Computed values

ordered Ga0.2Al0.8P0.8As0.2 (Cm), (010) surface plane, d_slab = 7.8 Å / WC / valence band maximum below the vacuum level 5.4 eV
U3O8 (Cmmm), (100) surface, 6.9 Å film / DFT (r2SCAN) / net spin moment 0.2 μB per atom
Ba2ZrTaO6 (Fm-3m) / DFT (r2SCAN) / E_form -3.4 eV per atom
CaTi2O4 (Cmcm), Pt substitutional on Ca, 1/6 substitution / DFT-PBEsol / substitution energy E_sub 5.5 eV
Co2Pd2Ni (R3m) / EAM (force field) / min. optical phonon freq. at Γ (imag. as negative) 63.13 cm-1
BaO8Cl2 (Fddd) / HSE12s / computed maximum gap around the Fermi energy 8.496 eV / computed HOMO-LUMO gap 8.496 eV
Li3TaO4 (trilithium tantalate) (P2/c), neutral Li monovacancy (site 4 of 6), 48-atom simulation cell / DFT (r2SCAN) / mean outward NN displacement Δr around the defect 0.092 Å / maximum host-atom displacement 0.217 Å
wolframite-type MgWO4 (P2/c), Sr substituting for W, 1 in 8 / DFT (r2SCAN) / total spin moment ms of the cell 4 μ_B / maximum site-projected spin moment 0.824 μ_B
LaPtGa2Ge (Fmm2) / MS0 / computed band gap 0.0 eV
Co2ZrGe2 (I4/mmm), (100) surface plane, d_slab = 3.8 Å / hybrid DFT (HSE06) (remark: doubtful: it includes the strain energy of another functional's geometry) / specific surface energy 2.1 J/m²
Sn2AsTe (R-3m), (11-20) surface plane, d_slab = 4.2 Å / v2-sregTM / D(E) averaged from about 0.2 eV below to about 0.2 eV above EF 0.301 states/eV per atom
BaYIn2 (P4/mmm), (110) surface plane, d_slab = 8.3 Å / r²SCAN+SOC / electron work function 3.1 eV
Mg5Y (R32), (10-10) surface plane, d_slab = 4.8 Å / PET-MAD-S 1.6 (machine-learned potential) / specific surface energy 0.7 J/m²
La2IrRhAu (Pm) / BLYP / D(E) averaged from about 0.4 eV below to about 0.4 eV above EF 0.628 states/eV per atom
Cu3PSSe3 (Cm), Bi substitutional on Se (site 1 of 2), 1/12 substitution / MACE-MPA-0 (machine-learned potential) / substitution energy E_sub 1.0 eV
Ca2Zn2SiGe (P-6m2) / DFT (r2SCAN) / unit-cell parameter a 4.227 Å / c 8.271 Å / density ρ 4.044 g cm⁻³ / average nearest-neighbor distance ⟨dNN⟩ 2.691 Å / shortest interatomic distance 2.440 Å
AgSbH5F (I4mm) / DFT (r2SCAN) (remark: doubtful: the cell and its end members may not have kept one structure) / ΔE_mix vs. Fm-3m AgSbF6 and Fm-3m AgSbH6 -12.46 meV atom⁻¹
HfAuAg (P4/nmm) / PET-OMAD-S (machine-learned potential) / B0 132 GPa
GeCu2O4 (Fddd), vanadium substitutional on Cu, 1/8 substitution / hybrid DFT (HSE06) (remark: doubtful: it includes the strain energy of another functional's geometry) / substitution energy E_sub -3.2 eV
PdZn7 (Fm-3m), neutral O interstitial defect, 32-atom simulation cell / DFT (r2SCAN) / D(E) averaged from about 0.4 eV below to about 0.4 eV above EF 0.229 states/eV per atom
HfTa2WC4 (R3m) / SG4 / D(E) averaged from about 0.4 eV below to about 0.4 eV above EF 0.302 states/eV per atom
Sc3Ni4Ge4 (Immm) / DFT (r2SCAN) / D(E) averaged from about 0.4 eV below to about 0.4 eV above EF 0.509 states/eV per atom
In4Ga2P3As3 (P-4m2), neutral As vacancy (next to 4 In), 24-atom cell / DFT-PBEsol / computed HOMO-LUMO gap 0.000 eV
Ta2NbMo8 (C2/m), (100) surface plane, d_slab = 7.8 Å / HSE12s / computed band gap 0.0 eV